Calculated properties

Task: estimate the DFT (PBEsol) result for Ni4InAl3 [P4/mmm].
Answer: density of states within about 0.2 eV of the Fermi level 0.424 states/eV per atom, shear modulus (Hill average) 64.22 GPa, Young's modulus (Hill average) 170.1 GPa, elastic constant C11 202.2 GPa, elastic constant C12 142.1 GPa and elastic constant C13 135.9 GPa